First-principles data

[DFT (PBEsol)] CuO2Zn [No. 141]: net magnetization = 0.14 μ_B/atom
[DFT (PBEsol)] LuSe2 [No. 59], uniaxial strain ε = -1.5% along [100]: near-Fermi-level density of states (DOS, window half-width ≈ 0.4 eV) = 0.159 states/eV per atom, uniaxial stress (tension positive) = -1.350 GPa
[DFT (PBEsol)] La2Ru3CoAl4 [P-4m2]: lowest optical phonon frequency at Γ (imaginary shown as negative) = 58.31 cm^-1
[DFT (r2SCAN)] ordered Cd0.25Zn0.75O [No. 166], biaxially strained by +1% in the (0001) plane: volume = 10.7 Å³ per atom
[DFT (r2SCAN)] CaO6RuSr2 [No. 87], biaxially strained by -2.4% in the (001) plane: cell parameter a = 5.543 angstrom, cell parameter along the c axis = 8.543 angstrom, crystal density = 5.217 g/cm^3, avg. NN distance rNN = 2.065 angstrom, d_min(Ru–first shell) = 1.875 angstrom, maximum first-shell bond length around ruthenium = 1.977 angstrom
[hybrid DFT (HSE06)] Ba4Bi3LiO12 [No. 229]: calculated lowest direct band-gap energy E_dir = 2.061 eV, median energy of optical transitions = 9.019 eV
[DFT (PBEsol)] As2O6Ra [No. 162]: volume = 14.1 Å³ per atom
[TPSS] SrPbW2O8 [I-4]: E_form = -2.24 eV/atom
[r²SCAN+D3(BJ)] F6HgIr [No. 148]: largest single-site spin moment (m_max) = 0.599 μ_B
[LAK] Zr3W3C5 [Cm], -1% biaxial strain in the (001) plane: near-Fermi-level density of states (DOS, window half-width ≈ 0.4 eV) = 0.351 states/eV per atom
[MACE-MPA-0 (machine-learned potential)] Co7Ga3 [C2/m]: lowest optical phonon frequency at Γ (imaginary shown as negative) = 85.11 cm^-1
[PET-OMat-S (machine-learned potential)] Fe2Pt7 [No. 189]: volume = 15.1 Å³ per atom
[SevenNet-0 (machine-learned potential)] O8P2PbZr [No. 12]: G_Hill = 32.44 GPa, Hill Young's modulus EH = 81.94 GPa, VRH Poisson's ratio = 0.263, polycrystalline longitudinal sound velocity = 4.692 km s⁻¹, polycrystalline shear wave velocity = 2.661 km s⁻¹, ΘD (elastic) = 359.2 K
[mBEEF] Co3Ni2RuTa2 [No. 65]: near-Fermi-level density of states (DOS, window half-width ≈ 0.2 eV) = 0.337 states/eV per atom, spin polarisation near the Fermi level = -70.87 %, largest single-site spin moment (m_max) = 1.238 μ_B
[hybrid DFT (HSE06)] In4Ga2AlAs7 [C2]: calculated energy gap = 0.94 eV
[optB88-vdW] MoSe4Zr [No. 8] (remark: doubtful: it includes the strain energy of another functional's geometry): E_form = -0.87 eV/atom
[DFT (r2SCAN)] CuGa4La2Pd3 [No. 115], uniaxial strain ε = -1.6% along [100] (remark: doubtful): near-Fermi-level density of states (DOS, window half-width ≈ 0.2 eV) = 0.600 states/eV per atom, strain energy = 1.469 meV/atom
[r²SCAN+rVV10] C7H5Bi [Pc]: directional harmonic mean hole mass ⟨1/mh*⟩⁻¹ = 0.574 m_0
[DFT (PBEsol)] Nb3Si2 [No. 127], biaxially strained by +0.8% in the (100) plane: near-Fermi-level density of states (DOS, window half-width ≈ 0.2 eV) = 0.692 states/eV per atom, strain energy = 1.891 meV/atom, avg. in-plane stress (+ = tension) = 2.845 GPa
[vdW-DF2] CuFe2Ni2Ru [No. 5], ferromagnetic alignment: near-Fermi-level density of states (DOS, window half-width ≈ 0.4 eV) = 1.238 states/eV per atom, spin polarisation near the Fermi level = -13.73 %, largest single-site spin moment (m_max) = 2.861 μ_B
[PET-OMat-S (machine-learned potential)] Ir5Sc4Y [No. 123]: bulk modulus = 153 GPa
[GW (G0W0@r²SCAN)] Cd2InBiO6 [R3]: calculated energy gap = 1.18 eV
[DFT (PBEsol)] AlGaNi3W [No. 99]: R at 589 nm = 49.18 %, index of refraction n for 589 nm light = 3.253, extinction coefficient at 589 nm = 2.742, index of refraction n for 193 nm light = 1.804, extinction coefficient at 193 nm = 2.656
[BLYP] Hf3N8Sc3W [No. 166] (remark: doubtful: it includes the strain energy of another functional's geometry): E_form = -1.80 eV/atom